Q: What does HSE06 on r2SCAN geometries give for S-substituted BP (F-43m, 1.56% S occupancy on the P site, 6.7×10²⁰ cm⁻³) (periodic dopants in the neutral charge state, lattice vectors of the r2SCAN-relaxed undoped host, spin-orbit effects omitted) (remark: this method missed its lab check)?
A: The computed host band gap change from the same number of free electrons alone (jellium countercharge, no dopant atoms) is -0.021 eV, the optical effective mass of the undoped host with the same number of electrons added in a jellium background is 0.368 m0 and the unscreened plasma frequency of the undoped host with the same number of electrons in a jellium background is 1.58 eV.

Q: What does r2SCAN+rVV10 give for the reaction N2H4(g) + H* → N2H3* + H2(g) (exchange with a surface group; the molecule's H atom bonds to the surface group's H atom, and the rest of the molecule stays on the surface) at a surface Al atom on otherwise clean AlN(10-10) (simulation cell of area 1.23 nm²) (remark: not checked against measurements; a higher saddle may lie on the way; the barrier may be largely the molecule's release from another site; the saddle covers only a later part of the step; the saddle covers only part of the step; the saddle may be that of another motion)?
A: The Ea,rev (from adsorbed products) is 0.03 eV.

Q: What does r2SCAN+rVV10 give for the band of the scissor of NH2 bonded to Si (4 modes per cell) at the reacting site before the step N-H* + SiMe3(NMe2) → N-SiMe3* + HNMe2 on amorphous Si3N4 with 4.3 NH2 and 4.3 NH per nm² (1.2 nm² cell) (remark: such values missed their lab check in r2SCAN+rVV10; one small patch, and a learned potential made the glass)?
A: The lowest harmonic frequency in the band is 1529 cm⁻¹, the highest harmonic frequency in the band is 1594 cm⁻¹, the vibrational wavenumber (harmonic, probing field normal to the surface) is 1566 cm⁻¹ and the harmonic wavenumber for an electric field parallel to the surface is 1539 cm⁻¹.

Q: What does HISS give for Sn substituting for In near the a-HfO2/a-In3GaZn2O8 interface (at a depth of 1.8 Å in amorphous In3GaZn2O8 from interface 2, 6-fold coordinated by O) (remark: one site in one model; shallow levels aren't counted)?
A: The charge state stable throughout the band gap of amorphous In3GaZn2O8 is 1 e.

Task: estimate the ωB97M-V/SMD//B3LYP-D4 result for the second intermediate of Si–Si bond scission in SiF3–Si(OH)3 (Si cluster model) by aqueous F⁻ (3 further explicit waters, etchant at 1 mol/L, associative path; at this point: adduct).
Answer: Wiberg bond order between the central Si and the leaving Si 0.71, intrinsic atomic orbital (IAO) charge on the Si center 1.68 e, partial charge on the leaving silicon from intrinsic atomic orbital analysis 1.27 e and bond order (Wiberg) of the new Si–O linkage 0.52

Q: What does DFT (PBEsol) give for antipolar orthorhombic (Pbca) Hf0.75Zr0.25O2 doped with 6.25 cat.% Ca, charge-compensated by oxygen vacancies on 3.12% of the O sites (fully relaxed, single Hf23Zr7Ca2O62 SQS) (remark: not checked against measurements)?
A: The shortest pseudocubic lattice parameter is 4.999 angstrom, the intermediate pseudocubic lattice parameter is 5.090 angstrom and the maximum pseudocubic lattice parameter is 5.242 angstrom.

Q: What does HSE06 ΔSCF on r2SCAN geometries give for an O atom (neighbours Ga at 1.89 Å (which has 5 O), Ga at 1.91 Å (5 O), In at 2.11 Å (5 O)) in amorphous In-Ga oxide (In:Ga = 1:2) (defect-free, quenched sample 5) (remark: not checked against measurements; a learned potential made the glass)?
A: The O 1s XPS binding energy shift vs. the mean over O atoms in the defect-free film is -0.14 eV.

Q: What does PBEsol ΔSCF on r2SCAN+rVV10 geometries give for an O atom (in H2O; bonded to 2 H, and to In of the surface; donating an H bond to O) of reacted H2O2 (split into O (on P) and H2O (on In)) on bare (110) face of InP (adsorbed at an areal density of 0.68/nm²) (remark: not checked against measurements; other products may be lower)?
A: The O 1s BE shift (ref. O bound to H and O in H2O2 gas) is -3.46 eV.

Q: What does rev-vdW-DF2 give for Rh(acac)(CO)2* → Rh(CO)2* + acac* on Rh(211) with 7.3 CO nm⁻² preadsorbed (1.78 nm² cell, acac: acetylacetonate)?
A: The Rh–O distance in the transition state, breaking bond is 2.82 angstrom, the ν_imag of the transition state (magnitude, slab frozen) is 46 cm⁻¹, the q_ads(TS), net Bader charge is -0.20 e and the E_ZPE(TS) − E_ZPE(IS) is -0.01 eV.

Task: estimate the HSE06 on r2SCAN geometries result for an O atom (neighbours Ga at 1.88 Å (which has 4 O), Ga at 1.94 Å (5 O), Ga at 1.96 Å (4 O); 3.22 Å from the defect) at an O vacancy holding one H (charge +1; as H on metal; the missing O was bonded to 1 In and 2 Ga; nearest metals Ga at 1.8 Å, Ga at 2.2 Å, In at 3.3 Å, In at 3.4 Å and Ga at 3.5 Å) in amorphous In-Ga-Zn oxide (In:Ga:Zn = 1:2:1) (remark: such values missed their lab check; a learned potential made the glass).
Answer: ¹⁷O quadrupole coupling C_Q (eQV_zz/h) 5.98 MHz and quadrupolar asymmetry 0.56

Task: estimate the DD-RSH-CAM result for a Pb atom occupying a Ga lattice site in cubic gallium antimonide (remark: an unsure finite-size correction; a charge may not be stable; unreliable, as a larger cell changes the relaxation energy greatly; this method missed its lab check on levels).
Answer: relaxation energy for hole capture in charge state 0 0.34 eV and average phonon energy ⟨ħω⟩ for hole trapping at a defect of charge 0 12 meV

Task: estimate the r2SCAN+rVV10 result for the band of the Si-O stretch of OH bonded to Si (the lower in wavenumber of 2 such; one mode per cell) at the reacting site after the step O-H* + SiMe2(NMe2)2 → O-SiMe(NMe2)2* + CH4 on a-SiO2 terminated by OH at an areal density of 4.1 nm⁻² (simulation cell of 1.5 nm²) (remark: such values missed their lab check in r2SCAN+rVV10; one small patch, and a learned potential made the glass; the product may have lower forms).
Answer: harmonic frequency 931 cm⁻¹ and harmonic frequency ω of the deuterated analog (D for H) 935 cm⁻¹

Q: What does LAK on r2SCAN geometries give for an O atom (bonded to 1 In and 2 Ga; 3.16 Å from the defect) at an O vacancy (charge +2; the missing O was bonded to 2 In and 2 Zn; nearest metals Zn at 2.2 Å, In at 2.2 Å, Zn at 2.6 Å, In at 2.6 Å and Ga at 3.3 Å) in amorphous In-Ga-Zn oxide (In:Ga:Zn = 5:1:6) (remark: such values missed their lab check; a learned potential made the glass)?
A: The ¹⁷O quadrupole coupling C_Q (eQV_zz/h) is 5.54 MHz.

Task: estimate the vdW-DF2 result for PH3 on the bare silver (111) surface (0.87 intact molecules per nm²).
Answer: shortest interfacial P-Ag bond, adsorbate P to substrate Ag 2.77 angstrom

Task: estimate the binary-encounter-Bethe (BEB) theory on G0W0 levels//ωB97X-D3(BJ) result for gaseous ReCl2 (name: rhenium dichloride) (remark: not checked against measurements).
Answer: Maxwellian electron-impact ionization rate coefficient at Te = 2 eV 3.7e-16 m³/s, Maxwellian electron-impact ionization rate coefficient at Te = 3 eV 3.1e-15 m³/s, Maxwellian electron-impact ionization rate coefficient at Te = 5 eV 2e-14 m³/s and Maxwellian electron-impact ionization rate coefficient at Te = 10 eV 9.9e-14 m³/s

Task: estimate the PBEsol on HSE06 geometries result for Os on Ti's site in rutile TiO2 [P42/mnm] (charge +1, spin 3/2, about D2h symmetry, nucleus: Ti with 6 O at 1.93 to 2.00 Å, 3.59 Å from the atom with the most spin, mean of 4 alike).
Answer: net spin within the atom's Voronoi cell 0.026 electrons

Task: estimate the rev-vdW-DF2 result for MoO2I2 adsorbed on Mo(321) precovered with 5.4 Si per nm² (1.11 nm² cell) (remark: it may split as it lands).
Answer: net Bader charge of the adsorbate -2.43 e, ΔWF on adsorption -0.03 eV and highest-frequency harmonic mode of the adsorbate 585 cm⁻¹

Q: What does RPBE give for the TiC(100)-supported Fe_3 cluster (bare support) (most stable structure located, not reacted with the substrate) (remark: the same calculation in r2SCAN+rVV10 missed its lab check)?
A: The Eb/n relative to isolated adatoms (positive = attractive) is 0.50 eV, the E_detach (one atom to an isolated adatom) is 0.99 eV, the E/atom above the bulk metal is 1.18 eV and the average binding energy per atom of the supported cluster, free-atom reference (positive = bound) is 3.09 eV.

Q: What does transition-state theory on HSE06-D3(BJ)//r2SCAN+rVV10 give for the reaction NH2* + H2S → SH* + NH3 (surface group's replacement) on amorphous Si2N2O with 1.7 NH2, 3.4 OH and 3.4 NH per nm² (simulation cell of area 1.18 nm²) (remark: not checked against measurements; a higher saddle may lie on the way; its edge-sharing tetrahedra may be unusually reactive; one patch of a glass that a learned potential made)?
A: The base-10 logarithm of the forward reaction rate constant (s⁻¹) from the adsorbed complex at 300 °C is 6.0 and the base-10 logarithm of the forward reaction rate constant (s⁻¹) from the adsorbed complex at 400 °C is 6.7.

Q: What does HSE06 ΔSCF on r2SCAN+rVV10 geometries give for a C atom (bonded to 3 H and N; one of 8 alike) of intact adsorbed Mo(NMe2)4 on HfO2 (amorphous, 6.7 surface OH per nm²) (adsorbed at an areal density of 0.84/nm²) (remark: its lab check passed, but had no case like this; one small patch, and a learned potential made the glass; a lower magnetic state wasn't used; at best metastable, as a reacted form is lower)?
A: The C 1s core-level binding energy (CLBE, from the surface's pre-adsorption vacuum level, aligned to one measured peak) is 289.99 eV.

Task: estimate the rev-vdW-DF2 result for the band of the O-H stretch of weakly hydrogen-bonded OH bonded to three La (the higher in wavenumber of 2 such; 2 modes per cell) at the reacting site after the step O-H* + HfCl4 → O-HfCl3* + HCl on hydroxylated hexagonal La2O3(0001), with 10.0 OH per nm² (1.2 nm² cell) (remark: not checked against measurements; one of several forms of this termination; the product may have lower forms).
Answer: integrated IR absorption intensity per cell, polarised along the surface normal 46 km/mol

Q: What does RPBE give for the Σ7 (321)[-111] symmetric tilt grain boundary in bcc W (pulled along its normal at 0 K with the lateral lattice held, 60-site bicrystal 5.5 Å across at its narrowest with boundaries 13 Å apart, 520 eV cutoff, strain counted from the clean bicrystal's length, tension positive) (remark: not fully relaxed)?
A: The normal stress σn (ε = 15%) is 16.7 GPa and the normal stress σn (ε = 18%) is 17.4 GPa.

Q: What does DFT (r2SCAN) give for an O atom (bonded to 3 In and 1 Zn; 3.43 Å from the defect) at an O vacancy holding two H (charge 0; as two H on metals; the missing O was bonded to 3 In; nearest metals In at 1.8 Å, In at 2.2 Å, In at 2.3 Å, In at 3.1 Å and In at 3.3 Å) in amorphous In-Zn oxide (In:Zn = 5:1) (remark: such values missed their lab check; a learned potential made the glass; includes a lasting rearrangement of the glass)?
A: The ¹⁷O quadrupole coupling C_Q (eQV_zz/h) is -1.28 MHz and the quadrupolar asymmetry is 0.75.

Task: estimate the rev-vdW-DF2 result for solid Ga2(C12H27O4Si)2(Me)4 (C12H27O4Si has SMILES CC(C)(C)O[Si]([O-])(OC(C)(C)C)OC(C)(C)C) (molecular crystal, space group Pnn2, 2 formula units per primitive cell, hypothetical packing copied from the Al analogue).
Answer: ρ 1.249 g cm⁻³, smallest lattice constant 9.220 angstrom, second-longest unit-cell edge 14.330 angstrom and longest unit-cell edge 14.625 angstrom

Q: What does DFT (r2SCAN) give for a Ga atom (bonded to 4 O; to 5 O without the defect; 3.70 Å from the defect) at an O vacancy (charge 0; the missing O was bonded to 1 In and 2 Ga; nearest metals Ga at 1.3 Å, Ga at 1.4 Å, In at 2.6 Å, Ga at 3.3 Å and In at 3.7 Å) in amorphous indium-gallium oxide (1:5 In:Ga) (remark: such values missed their lab check; a learned potential made the glass; the sign means little, as η is near 1)?
A: The gallium-71 quadrupolar coupling C_Q is -16.1 MHz and the quadrupolar asymmetry is 0.90.

Task: estimate the one-shot HSE06 on r2SCAN+rVV10 orbitals and geometries result for a free-standing (011) film of 8 cation layers cut from monoclinic (P21/c) Hf0.5Zr0.5O2 (Hf and Zr in alternate planes, with 1 HF taken up on each face per 38 Å² cell) (remark: not checked against measurements).
Answer: surface energy (mean of both faces, relative to the crystal and free HF at 0 K) 0.36 J m⁻², relative energy (references: bulk monoclinic P21/c and free HF, 0 K) 105.8 meV per cation and reaction energy per HF taken up by the bare film (negative if exothermic) -2.783 eV

Task: estimate the harmonic transition-state theory on optB88-vdW//rev-vdW-DF2 result for SiCl3I* → SiCl3* + I* on the Si-terminated Mo5Si3(110) surface (remark: the same calculation in rev-vdW-DF2 missed its lab check on barriers).
Answer: log10 of the rate constant of the forward reaction in s⁻¹ at 200 °C 10.7, log10 of the rate constant of the forward reaction in s⁻¹ at 300 °C 11.1, log10 of the rate constant of the forward reaction in s⁻¹ at 400 °C 11.3, log10 of the reverse rate constant in s⁻¹ at 300 °C, per site at unit coverages -4.8 and log10 of the reactive sticking coefficient at 300 °C -0.2

Task: estimate the DFT (PBEsol) result for Ba,Ta-codoped polar orthorhombic Hf0.5Zr0.5O2 (Pca2₁) with 3.12% Ba and 6.25% Ta on the cation sites (σ = 0, Zr15Hf14Ta2BaO64 SQS (one configuration), homogeneous P reversal through Pbcm, O anions traversing the metal planes) (remark: the same calculation in r2SCAN+rVV10 missed its lab check; real films switch at far lower fields).
Answer: intrinsic Ec from the steepest slope of the path (forward) 16.2 MV/cm and intrinsic Ec from the steepest slope of the path (backward) 16.6 MV/cm

Task: estimate the hybrid DFT (HSE06) result for Se on Si's site next to interstitial F in diamond cubic Si [Fd-3m] (in its lowest form at each charge).
Answer: lowest diagonal component of the elastic dipole tensor in its principal axes, for charge state +1 and a Fermi level at the valence band edge (positive if it swells the crystal) 4.5 eV, elastic dipole tensor, middle principal component, q = +1, EF at VBM, positive if the defect expands the lattice 4.5 eV and highest principal component of the elastic dipole tensor, P_max (charge state +1, Fermi level at the valence band maximum, positive for expansion of the host) 21.6 eV

Q: What does DFT (r2SCAN) give for an O atom (bonded to 1 Ga and 3 Zn; to 1 Ga and 2 Zn without the defect; 3.81 Å from the defect) at an O vacancy with one H 4.0 Å away (charge -1; as H on metal; the missing O was bonded to 2 Ga and 2 Zn; the metals nearest to the vacant site are Ga at 1.3 Å, Zn at 1.8 Å, Zn at 2.1 Å, Zn at 3.2 Å and Zn at 3.4 Å) in amorphous gallium-zinc oxide (1:1 Ga:Zn) (remark: not checked against measurements; a learned potential made the glass; metals trap two of the electrons; without the cell's charged background, about 0.2 eV higher per unit of positive charge; with the core hole its sign may differ)?
A: The initial-state O 1s binding energy relative to the average for oxygen in the defect-free film is -0.31 eV and the ΔEB(O 1s, initial state) with respect to the same site in the defect-free cell is 0.07 eV.

Q: What does RPBE on rescaled r2SCAN geometries give for a free-standing 0.69 nm thick (100) film of NbAs [I41md] (4 atomic layers, with 2.4 N atoms/nm² adsorbed in an ordered layer on the top face) (remark: functionals differ widely on its moments)?
A: The maximum atomic magnetic moment is 0.09 μ_B, the lowest signed atom-resolved magnetic moment (positive along the largest moment) is 0.00 μ_B and the sum of local magnetic moments per 17-atom cell is 0.23 μ_B.

Q: What does rev-vdW-DF2 give for gaseous Cr(C8H11)2 (C8H11 has SMILES CC1(C)C=C[CH-]C=C1) (from the P212121 structure with 4 formula units per primitive unit cell)?
A: The magnitude of the molecular dipole is 0.72 D and the mean Cr–C bond distance is 2.161 angstrom.